We ran r2SCAN+rVV10 on Sr2TeCl2 in P-3m1, no. 164 (lattice fixed to that of Ca2TeCl2) (remark: doubtful) and found that its hole eff. mass (directional harmonic avg.) is 0.717 m0.
When C8H5ClN4 in P-1, no. 2 (under biaxial strain of +1% in the (001) plane) is calculated with r2SCAN, the hole eff. mass (directional harmonic avg.) is 2.211 m0.
We ran AM05 on NiCu2Mn2O6 in R3, no. 146 (remark: doubtful) and found that its hole eff. mass (directional harmonic avg.) is 1.892 m0.
When Rb2VBr2I4 in I4/mmm, no. 139 is calculated with r2SCAN, the hole eff. mass (directional harmonic avg.) is 0.897 m0 and the maximum local spin moment is 1.153 Bohr magnetons.
We ran WC on MgZn4S3Se2 in Imm2, no. 44 and found that its hole eff. mass (directional harmonic avg.) is 0.376 m0.
When C12H9NOS2 in P21/c, no. 14 (at a pressure of 2 GPa) is calculated with r2SCAN+D3(BJ), the hole eff. mass (directional harmonic avg.) is 1.466 m0.
When Ca4Mg2As2BiSb in Cm, no. 8 (-0.5% uniaxial strain parallel to [001]) is calculated with PBEsol, the hole eff. mass (directional harmonic avg.) is 0.444 m0, the E(ε) − E(0) is 0.108 meV/atom and the uniaxial tensile stress (negative in compression) is -0.220 GPa.
When YAgSe2 in C2/m, no. 12 (under biaxial strain of +1.5% in the (100) plane) is calculated with SCAN+rVV10, the hole eff. mass (directional harmonic avg.) is 0.662 m0.
We ran PBEsol on Al2PAs in Pmn21 (+2.4% uniaxial strain along [010]) and found that its hole eff. mass (directional harmonic avg.) is 0.359 m0, its E(ε) − E(0) is 4.324 meV/atom and its uniaxial tensile stress (negative in compression) is 2.721 GPa.
When Sb4TeSe3Cl4 in P3m1 (-1.6% biaxial strain in the (0001) plane) is calculated with r2SCAN+D3(BJ), the hole eff. mass (directional harmonic avg.) is 1.026 m0, the E(ε) − E(0) is 2.341 meV/atom and the ⟨σ∥⟩ (tension positive) is -0.833 GPa.
When C22H12N2O2S in P-1 (at 1 GPa) is calculated with HSE06+D3(BJ) (remark: doubtful), the hole eff. mass (directional harmonic avg.) is 5.334 m0.
We ran PBEsol on Pb2Mg6Se4Te3S in Fmm2, no. 42 (under biaxial strain of -1% in the (001) plane) and found that its hole eff. mass (directional harmonic avg.) is 1.925 m0, its E(ε) − E(0) is 0.553 meV/atom and its ⟨σ∥⟩ (tension positive) is -0.282 GPa.
When ZnBe4SeTe4 in Imm2 is calculated with PBEsol, the hole eff. mass (directional harmonic avg.) is 0.304 m0.
We ran PBEsol on delafossite AgAlO2 in R-3m (-1.5% uniaxial strain along [11-20]) (remark: doubtful) and found that its hole eff. mass (directional harmonic avg.) is 1.055 m0.
When BeMg3TeS3 in Amm2, no. 38 is calculated with PBEsol, the hole eff. mass (directional harmonic avg.) is 0.460 m0, the polycrystalline shear modulus in the Voigt-Reuss-Hill approximation is 20.16 GPa, the Young's modulus (Voigt–Reuss–Hill average) is 54.14 GPa, the median optical excitation energy is 6.128 eV and the Poisson's ratio (Voigt–Reuss–Hill average) is 0.343.
We ran r2SCAN on SrCaNI in P-6m2, no. 187 and found that its hole eff. mass (directional harmonic avg.) is 4.795 m0, its polycrystalline shear modulus in the Voigt-Reuss-Hill approximation is 30.84 GPa, its Young's modulus (Voigt–Reuss–Hill average) is 76.83 GPa, its energy per atom referenced to the R-3m structure is -1.09 meV/atom and its Poisson's ratio (Voigt–Reuss–Hill average) is 0.246.